| Crystal | Functional | Remark | Adsorption energy from the free atom, once it has entered or rearranged the surface [eV] |
|---|---|---|---|
| a single Cu adatom on two layers of pseudomorphic Zn on Cu(111) | r²SCAN+rVV10 | this method missed its lab check on metal adatoms; the added element's arrangement is assumed; one such structure, met by chance | -2.684 |